Computed values

r2SCAN+rVV10 run on Cs2Se3 (Cmc21) finished: gap slope with pressure = -18.6 meV/GPa, theoretical gap slope with log volume = 0.27 eV, theoretical least direct gap slope with log volume = -0.03 eV, hydrostatic bulk modulus = 14.3 GPa
DFT-r2SCAN run on LiMgAlH6 (P321) finished: gap slope with pressure = 80.5 meV/GPa, theoretical gap slope with log volume = -3.82 eV, theoretical least direct gap slope with log volume = -3.78 eV, hydrostatic bulk modulus = 47.5 GPa